Simulation summary

PBEsol predicts that the (010) facet of La3NPBi in P21/m (slab thickness = 6.5 Å) has a vacuum work function of 2.37 eV.